Calculated properties

Formula; Case; Method; Remark; Result
3-monolayer MoS₂ film with AbA–BcB–CaC stacking order; stacking written from the bottom layer up, anion sites capitalized; r2SCAN+rVV10; not checked against measurements; "VBM at Γ relative to the vacuum level above -5.638 eV; layer-resolved VBM weight (layer 1, numbered bottom to top) 16 %; layer-resolved VBM weight (layer 2, numbered bottom to top) 57 %; layer-resolved VBM weight (layer 3, numbered bottom to top) 27 %; E_CBM(K) − E_vac (top side) -4.493 eV; proportion of the conduction-band-edge state localised in layer 1 from the bottom 100 %"
a 4-layer stack of WSe2 in AbA BcB CbC AcA stacking; sites lettered from the bottom, anions in capitals; rev-vdW-DF2; not checked against measurements; "valence band edge referenced to the upper vacuum level -5.060 eV; conduction band minimum relative to the top vacuum level -3.975 eV"
van der Waals stack of 5 WS₂ monolayers arranged as AbA BaB AbA BaB AbA; stacking written from the bottom layer up, anion sites capitalized; LDA; not checked against measurements; "valence band edge referenced to the upper vacuum level -5.301 eV; conduction band minimum relative to the top vacuum level -4.365 eV"
a 4-layer stack of MoSe2 in AbA CaC BcB CbC stacking; sites lettered from the bottom, anions in capitals; rev-vdW-DF2 with spin-orbit coupling; not checked against measurements; "VBM at Γ relative to the vacuum level above -5.178 eV; layer-resolved VBM weight (layer 1, numbered bottom to top) 21 %; layer-resolved VBM weight (layer 2, numbered bottom to top) 52 %; layer-resolved VBM weight (layer 3, numbered bottom to top) 24 %; layer-resolved VBM weight (layer 4, numbered bottom to top) 3 %; E_CBM(0.56 Γ→K) − E_vac (top side) -4.278 eV"
a 5-layer stack of BN in Ab Ca Ab Ba Ab stacking; sites lettered from the bottom, anions in capitals; optB86b-vdW; not checked against measurements; "valence band edge referenced to the upper vacuum level -5.911 eV; conduction band minimum relative to the top vacuum level -1.751 eV"